Simulation summary

| Compound | Space group | Theory | 450 nm reflectance [%] | 550 nm reflectance [%] | 633 nm reflectance [%] | 650 nm reflectance [%] |
|---|---|---|---|---|---|---|
| tetragonal Ir6CrMo | P4/mmm | r2SCAN | 67 | 66 | 65 | 65 |
| orthorhombic ordered ZrAs0.2P0.8 | Immm | r2SCAN | 40 | 37 | 39 | 41 |
| LaSeS | P4/nmm | r2SCAN | 16 | 22 | 60 | 63 |
| tetragonal BiPt9Sc2 | P4/mmm | r2SCAN | 62 | 59 | 57 | 56 |
| orthorhombic Cu5Pd6S | Immm | r2SCAN | 53 | 58 | 59 | 60 |
| orthorhombic InMg2Ca5 | Pbam | r2SCAN | 59 | 67 | 67 | 69 |
| monoclinic Sn2GaIn6 | C2/m | r2SCAN | 87 | 87 | 87 | 87 |
| monoclinic Ga2Sr3Si4 | C2/m | r2SCAN | 49 | 48 | 46 | 46 |
| LuNi2SiH | Cmcm | r2SCAN | 41 | 44 | 46 | 47 |
| Sr2Bi | I4/mmm | r2SCAN+rVV10 | 47 | 36 | 31 | 31 |
| PdPt2Sn6 | P-3m1 | r2SCAN | 64 | 63 | 60 | 58 |
| tetragonal Ga2Rh4NiMg | P4/mmm | r2SCAN | 54 | 57 | 58 | 59 |
| Ba2Ni3Ge2 | Pmma | r2SCAN | 44 | 48 | 51 | 52 |
| tetragonal AuVTi2N | P4/mmm | r2SCAN | 55 | 57 | 53 | 53 |
| orthorhombic CuTaGe | Pnma | r2SCAN | 47 | 50 | 49 | 49 |
| monoclinic ZrYCa2As4 | P2/m | r2SCAN | 27 | 38 | 37 | 37 |